Within mBJ, Ag2GeTe2S in Cmc21 is found to have a theoretical band gap of 0.5 eV.

MgCd2SeSTe in Cm (biaxially strained by +3% in the (001) plane, cell otherwise fixed) was studied in vdW-DF2, where its theoretical band gap equals 0.5 eV.

Within evGW0@r²SCAN, Ag2HgGeS3Te in Cm (+3% biaxial strain in the (001) plane, other dimensions held) (remark: doubtful) is found to have a theoretical band gap of 0.6 eV.

Within HSE12s, AuSnSb in P3m1 (external pressure of 6 GPa) is found to have a theoretical band gap of 0.0 eV.

Within PBEsol, Hg2Cd3S4Se in R3m (biaxially strained by +3% in the (0001) plane, cell otherwise fixed) is found to have a theoretical band gap of 0.0 eV.

Within r2SCAN, LiSrAs in P4/nmm (at the lattice parameters of LiSrP) is found to have a theoretical band gap of 1.0 eV.

PbMg3SeTe3 in P3m1 was studied in r2SCAN, where its theoretical band gap equals 1.7 eV.

MgCdZnTe3 in Imm2 was studied in HSE06, where its theoretical band gap equals 2.1 eV.

LaGaSe2 in P21 (at 2 GPa) was studied in HISS+SOC, where its theoretical band gap equals 1.2 eV.

Li3CeBi2 in P-3m1 ((10-10)-plane biaxial strain: -0.75%) was studied in HISS, where its theoretical band gap equals 0.3 eV.

Within GW (G0W0 from r²SCAN), GeSn2S6 in R-3 is found to have a theoretical band gap of 2.3 eV.

Within rVV10, HfZr2Se5S in Cm is found to have a theoretical band gap of 0.4 eV.